Simulation summary

When Na on the Li site (Na_Li) in rhombohedral BiTlLi2Cl6 [R-3] (substitution level 1/6) is calculated with GGA-PBEsol, the substitution energy is 0.1 eV.

We ran HSE06 on Ti on the Zr site (Ti_Zr) in orthorhombic CuPd2Zr [Pmmn] (substitution level 1/8) and found that its substitution energy is 0.6 eV.

We ran BEEF-vdW on Zn substituting for Ag in La4Pt3Ag [Pmm2] (1 in 4) (remark: doubtful: it includes the strain energy of another functional's geometry) and found that its substitution energy is -0.1 eV.

When Sb on the Sn site (Sb_Sn) in triclinic Sn2GeTe4 [P-1] (substitution level 1/10) is calculated with HSE06, the substitution energy is 0.3 eV.

We ran r²SCAN on P on the N site (P_N) (site 1 of 5) in trigonal Cr3Ti3CN5 [P3m1] (substitution level 1/20) (remark: not the ground state) and found that its substitution energy is 4.5 eV.

When Ge on the Al site (Ge_Al) in orthorhombic K2H2AlOF5 [Cmcm] (substitution level 1/4) is calculated with r²SCAN, the substitution energy is 7.2 eV.

When W substituting for Si in fluorite-type CoSi2 [Fm-3m] (1 in 16) is calculated with SCAN+rVV10 (remark: doubtful: it includes the strain energy of another functional's geometry), the substitution energy is 0.9 eV.

When Pb substituting for Mg in MgC2 [P42/mnm] (1 in 16) is calculated with HSE06, the substitution energy is 4.1 eV.